DFT results

- amorphous InGaZnO4 (cooled at 270 K/ps), O atom (bonded to 1 Ga and 2 Zn; 3.31 Å from the defect) at an O vacancy (charge +2; the missing O was bonded to 1 Ga and 2 Zn; nearest metals Ga at 2.0 Å, Ga at 3.0 Å, Zn at 3.0 Å, Zn at 3.0 Å and Ga at 3.1 Å): LAK on r2SCAN geometries (remark: such values missed their lab check; a learned potential made the glass; includes a lasting rearrangement of the glass) C_Q(¹⁷O) 5.35 MHz